Calculated properties

crystal & symmetry & expt. & method & result \\
\hline
Gd$_{2}$MnN$_{3}$ & Immm, no. 71 & - & r2SCAN & density 8.57 g/cm³; energy above competing phases -7 meV/atom; cohesive energy 5.66 eV/atom \\
GeTe & P-31c & GeTe (R3m): density = 6.2 g/cm³ & optB86b-vdW & density 5.60 g/cm³; energy above competing phases 28 meV/atom \\
TiCoGa$_{5}$ & P4/mbm, no. 127 & - & r2SCAN & density 7.07 g/cm³; energy above competing phases 138 meV/atom; cohesive energy 3.56 eV/atom; states at Fermi level 0.41 per eV per atom \\
Ba$_{5}$Sc$_{2}$NbO$_{9}$Br$_{2}$ & P4mm, no. 99 & - & r2SCAN+rVV10 & density 5.70 g/cm³; energy above competing phases 68 meV/atom; cohesive energy 6.09 eV/atom; states at Fermi level 0.12 per eV per atom \\
Cu5V12O30 & P-1 & - & r2SCAN+U & density 4.26 g/cm³; energy above competing phases 13 meV/atom \\
MnFe$_{2}$GaO$_{6}$ & P$\bar{1}$, no. 2 & - & r2SCAN+U & density 5.48 g/cm³; energy above competing phases 37 meV/atom \\
AgF (silver(I) fluoride) & Cmcm, no. 63 & AgF (rock salt (B1), Fm-3m): density = 7.076 g/cm³ & rev-vdW-DF2 & density 7.30 g/cm³; energy above competing phases 16 meV/atom \\
Cu2Ti3O7 & P-1 & - & r2SCAN & density 4.32 g/cm³; energy above competing phases 36 meV/atom; cohesive energy 6.06 eV/atom \\
Cu$_{12}$K$_{3}$RbSe$_{8}$ & #166 & - & r2SCAN & density 4.55 g/cm³; energy above competing phases 81 meV/atom; cohesive energy 3.39 eV/atom \\
YSi (yttrium monosilicide) & Cmcm, no. 63 & YSi (Bf, Cmcm): density = 4.5 g/cm³ & r2SCAN & density 4.45 g/cm³; energy above competing phases 29 meV/atom; cohesive energy 5.27 eV/atom; states at Fermi level 0.56 per eV per atom \\
YCuOTe & P4/nmm, no. 129 & - & r2SCAN & density 6.60 g/cm³; energy above competing phases 43 meV/atom; cohesive energy 5.30 eV/atom \\
La$_{2}$SmO$_{4}$I & P4/mmm, no. 123 & - & r2SCAN & density 6.32 g/cm³ \\
Si$_{2}$PNCl$_{2}$ & P3, no. 143 & - & r2SCAN & density 1.86 g/cm³; energy above competing phases 155 meV/atom; cohesive energy 4.23 eV/atom \\
Ba3BiN & Pm-3m & - & r2SCAN & density 6.17 g/cm³; energy above competing phases 61 meV/atom; cohesive energy 3.61 eV/atom \\
Mn$_{15}$O$_{16}$ & Pmm2, no. 25 & - & r2SCAN+U & density 5.17 g/cm³; energy above competing phases 41 meV/atom; states at Fermi level 0.22 per eV per atom \\
NaSnTe & P$\bar{3}$m1, no. 164 & - & r2SCAN+rVV10 & density 4.06 g/cm³; energy above competing phases 122 meV/atom; cohesive energy 2.89 eV/atom; states at Fermi level 0.08 per eV per atom \\
Re3B & P63/mcm & Re3B (Cmcm): density = 19.355 g/cm³ (X-ray) & r2SCAN & density 17.97 g/cm³; cohesive energy 7.12 eV/atom; states at Fermi level 0.616 per eV per atom \\
Rh$_{4}$PtCu$_{4}$Zn$_{7}$Ge$_{2}$ & P4/mmm, no. 123 & - & r2SCAN & density 10.26 g/cm³; energy above competing phases 62 meV/atom; cohesive energy 3.72 eV/atom; states at Fermi level 0.29 per eV per atom \\
Au$_{2}$Al$_{3}$Pb & P$\bar{3}$m1, no. 164 & - & r2SCAN & density 9.04 g/cm³; energy above competing phases 28 meV/atom; cohesive energy 3.76 eV/atom; states at Fermi level 0.33 per eV per atom \\
Y$_{4}$Zr$_{5}$W$_{2}$C$_{8}$ & P2/m, no. 10 & - & r2SCAN & density 6.94 g/cm³; energy above competing phases 27 meV/atom; cohesive energy 7.09 eV/atom; states at Fermi level 0.35 per eV per atom \\
Co$_{2}$Ni$_{3}$P$_{3}$ & I4/mmm, no. 139 & - & r2SCAN & density 6.51 g/cm³; energy above competing phases 22 meV/atom; cohesive energy 4.69 eV/atom; states at Fermi level 0.52 per eV per atom \\
LiTlBa$_{2}$Mg$_{4}$W$_{2}$O$_{8}$(PO$_{4}$)$_{4}$ & C2, no. 5 & - & r2SCAN+rVV10 & density 5.23 g/cm³; energy above competing phases 50 meV/atom; cohesive energy 5.70 eV/atom \\
NaYZrSbBr & I4/mmm & - & r2SCAN & density 5.05 g/cm³; energy above competing phases 112 meV/atom; states at Fermi level 0.47 per eV per atom \\
Hf12PbGe4C6Bi & P-6 & - & LDA & density 12.79 g/cm³; energy above competing phases 47 meV/atom; states at Fermi level 0.38 per eV per atom \\
EuMg$_{3}$(BF$_{4}$)$_{8}$ & P$\bar{1}$, no. 2 & - & r2SCAN+rVV10 & density 3.03 g/cm³; cohesive energy 5.30 eV/atom \\
NaMnFeO4 & Pmmn & - & r2SCAN & density 4.01 g/cm³; energy above competing phases 35 meV/atom; cohesive energy 4.79 eV/atom \\
Os$_{2}$VGa & Fm$\bar{3}$m, no. 225 & - & r2SCAN & density 15.29 g/cm³; energy above competing phases -31 meV/atom; cohesive energy 6.25 eV/atom; states at Fermi level 0.17 per eV per atom \\
Co$_{5}$Au$_{2}$Al$_{6}$ & I4/mmm, no. 139 & - & r2SCAN & density 8.64 g/cm³; energy above competing phases 22 meV/atom; cohesive energy 4.47 eV/atom; states at Fermi level 0.27 per eV per atom \\
ramsdellite-type titania & - & density = 3.87 g/cm³ (TiO2-R (ramsdellite)) & r2SCAN+U & density 3.87 g/cm³; energy above competing phases 57 meV/atom \\
AgBeAuO$_{4}$ & Cmme, no. 67 & - & r2SCAN+rVV10 & density 7.51 g/cm³; energy above competing phases 68 meV/atom; cohesive energy 4.12 eV/atom \\
La$_{11}$ScZn$_{12}$Si$_{12}$ & R32, no. 155 & - & r2SCAN & density 5.61 g/cm³; energy above competing phases 26 meV/atom; cohesive energy 4.05 eV/atom; states at Fermi level 0.51 per eV per atom \\
Cu$_{2}$CdGeTe$_{2}$S$_{2}$ & C2, no. 5 & - & r2SCAN & density 5.50 g/cm³; energy above competing phases 42 meV/atom; cohesive energy 3.24 eV/atom \\